GGA-PBEsol gives MoAlSb [#107] a volume of 16.9 Å³ per atom.

GGA-PBEsol gives La4AgAl [P4/mmm] a volume of 28.3 Å³ per atom.

HSE06 predicts that ordered Zn₂.₅Cd₀.₅BeS₂Te₂ [#8] has a volume of 23.4 Å³ per atom.

MACE-MPA-0 (machine-learned potential) predicts that Pt₅Cu [#12] has a volume of 15.1 Å³ per atom.

SevenNet-0 (machine-learned potential) gives Ba₈LaYO₁₀ [#75] a volume of 21.1 Å³ per atom.

GGA-PBEsol gives Pu₂Ni₂Sn [#127] (remark: not the ground state) a volume of 18.8 Å³ per atom.

GGA-PBEsol predicts that RhCoZnAl [F-43m] has a volume of 12.3 Å³ per atom.

PET-OMAD-S+D3(BJ) (machine-learned potential) gives BaCuAs [#198] a volume of 23.2 Å³ per atom.